Simulation summary

monoclinic Cs2PdF4 (No. 12) | r²SCAN+rVV10 | net magnetization 0.00 μB/atom
NaMgAlF6 (C2/m) | DFT (r2SCAN) | net magnetization 0.00 μB/atom
VTc3O8Cl4 (Pm) | r²SCAN+rVV10 | net magnetization 0.00 μB/atom
tetragonal WMn2Co4Ge (No. 123) | DFT (r2SCAN) | net magnetization 1.49 μB/atom